Simulation summary

Task: estimate the DFT (PBEsol) result for a P-for-Te substitution (next to 1 Hf and 2 Pt) in a sheet of HfPtSe3Te (with 25% phosphorus).
Answer: distance between the outermost atomic planes 3.659 Å, average of the 3 shortest interatomic distances from the doping site 2.458 Å and relative change in area per atom -2.012 %

Q: What does DFT (PBE) give for the (10-10) surface of Hf2ZrC3 [P-3m1] (11.4 Å film)?
A: The DOS near EF (about ±0.2 eV) is 0.494 states/eV per atom.

Q: What does r2SCAN+D3(BJ) give for Al5PAs3Sb [Cm] (remark: doubtful)?
A: The me* is 0.33 m_e.

Task: estimate the DFT (PBE) result for a PtCuGaAs(11-20) slab [P3m1] (3.8 Å thick).
Answer: work function Φ 4.50 eV

Task: estimate the DFT (PBEsol) result for a Zr2IrAuSn2(11-20) slab [R3m] (9.0 Å thick).
Answer: work function Φ 4.20 eV

Task: estimate the r2SCAN meta-GGA result for a neutral K vacancy in K2RhF6 [P-3m1] (27-atom cell).
Answer: DOS near EF (about ±0.4 eV) 0.378 states/eV per atom, electron spin polarization in an energy window around EF -83.33 %, total magnetization of the cell 4 μ_B and maximum local spin moment 0.721 μ_B

Q: What does r2SCAN meta-GGA give for a wurtzite MgSe(10-10) slab [P63mc] (14.6 Å thick)?
A: The E_vac − E_VBM is 6.51 eV.

Task: estimate the WC result for a Pb2SSe(11-20) slab [P3m1] (10.1 Å thick) (remark: doubtful: it includes the strain energy of another functional's geometry).
Answer: surface energy per unit area 0.14 J m-2

Task: estimate the DFT (PBEsol) result for the (0001) surface of A-type Lu2O3 [P-3m1] (5.8 Å film) (remark: doubtful: it includes the strain energy of another functional's geometry).
Answer: surface energy per unit area 0.92 J m-2

Q: What does r2SCAN+D4 give for neutral S on the Se site (site 2 of 3) in Cd6SSe5 [R3] (24-atom cell, chemical potentials of the pure elements) (remark: doubtful: it includes the strain energy of another functional's geometry)?
A: The formation energy E_f is -0.15 eV.

Q: What does DFT (PBE) give for the (110) surface of CsKSnCl6 [F-43m] (7.4 Å film)?
A: The surface energy per unit area is 0.06 J m-2.

Task: estimate the DFT (PBE) result for a CaAg(010) slab [Cmcm] (11.4 Å thick).
Answer: work function Φ 2.69 eV

Q: What does DFT (PBE) give for a C-for-N substitution (next to 6 Hf) in Hf3ZrN4 [Pm-3m] (with 12.5% carbon)?
A: The DOS near EF (about ±0.4 eV) is 0.300 states/eV per atom.

Task: estimate the DFT-LDA result for β-InSe [P63/mmc].
Answer: volume per atom 28.1 A^3/atom

Task: estimate the MACE-MPA-0 (machine-learned potential) result for Ta3Nb [Fm-3m].
Answer: modulus of rigidity (Hill average) 29.08 GPa, E_VRH 82.91 GPa, ω_max(Γ) of the simulation cell 171.0 1/cm, ΔE_mix vs. Im-3m Nb and Im-3m Ta -3.562 meV per atom, Poisson's ratio (Voigt–Reuss–Hill average) 0.425 and longitudinal acoustic velocity (polycrystalline average) 3.940 km/s

Task: estimate the HSEsol result for a B3 AlP(110) slab (9.7 Å thick).
Answer: E_vac − E_VBM 6.23 eV